First-principles data

Compound  Space group  Theory  Remark  E_mix (ref. Hf3Ti2S5Se5 and Mo3Ti2S5Se5, both Cm) [meV/atom]
HfMo2Ti2S5Se5  Cm  BEEF-vdW  doubtful: it includes the strain energy of another functional's geometry  65.35